DFT results

* HfZrO4 (space group Cmmm), interstitial C: r2SCAN with HSE06 band edges (remark: a lower state may be missing; such peaks were too low in GaN) vertical emission energy for radiative hole capture by the 0 state 1.57 eV
* 2H-MoTe2 (space group P63/mmc), point defect Zr_Mo: r2SCAN+rVV10 with HSE06 band edges (remark: such peaks were too low in GaN) vertical emission energy for radiative hole capture by the -2 state 0.62 eV
* zinc blende AlP (space group F-43m), point defect Cr_i: r2SCAN with HSE06 band edges (remark: a lower state may be missing; a charge may not be stable; such peaks were too low in GaN) emission peak energy for radiative electron capture in charge state +2 1.83 eV
* α-quartz SiO2 (space group P3221), interstitial B: r2SCAN with HSE06 band edges (remark: a lower state may be missing; such peaks were too low in GaN) vertical emission energy for radiative hole capture by the -1 state 3.26 eV